DFT results

At the DD-RSH-CAM level, NaLiZrSe3 in C2/m (+1.6% biaxial strain in the (001) plane) shows a calculated lowest direct band-gap energy E_dir of 2.565 eV. According to DFT-HSE06, orthorhombic Ba2SrO3 in Immm, No. 71 (+3% uniaxial strain along [010], other dimensions held) has a calculated lowest direct band-gap energy E_dir of 3.790 eV. According to DFT-HSE06, monoclinic MgV2O6 in C2/m, No. 12 (-1.6% biaxial strain in the (001) plane) (remark: doubtful: this method may have relaxed the cell to another structure than the given one) has a calculated lowest direct band-gap energy E_dir of 4.402 eV. According to DFT-PBEsol, rhombohedral Mg2SSe in R-3m, No. 166 (-1% biaxial strain in the (0001) plane) has a calculated lowest direct band-gap energy E_dir of 2.716 eV. At the HSEsol level, rhombohedral Al2PbBr6 in R3, No. 146 (on the lattice of Ga2PbBr6) shows a calculated lowest direct band-gap energy E_dir of 3.343 eV. At the DFT (LDA) level, monoclinic Mg5S3Se2 in Cm, No. 8 (+2.4% biaxial strain in the (001) plane) shows a calculated lowest direct band-gap energy E_dir of 2.776 eV. At the DFT-r2SCAN level, rhombohedral GaSb in R-3m, No. 166 (+2% uniaxial strain along [0001]) (remark: doubtful: the gap is so narrow that the bands may be crossed or inverted) shows a calculated lowest direct band-gap energy E_dir of 0.103 eV. Experimentally, unstrained GaSb (cubic, F-43m) has a band gap of 0.7 eV (300 K). At the DSH level, Cd2Ga2O5 in R3m shows a calculated lowest direct band-gap energy E_dir of 2.080 eV.